Computed values

Crystal & Symmetry & Method & Electron mass (at 4° from [101]) [m_e] & Electron mass (at 9° from [10−1]) [m_e] & Electron mass (at 9° from the normal to the ac plane) [m_e] \\
\hline
VW₃(PO₄)₆ & P1, no. 1 & r²SCAN+U & 3.4 & 5.4 & 27 \\